First-principles data

SrZrAs2 (R3m) by r²SCAN+rVV10 -> ⟨q_Bader⟩(Sr) 1.38 e, ⟨q_Bader⟩(Zr) 1.83 e, ⟨q_Bader⟩(As) -1.60 e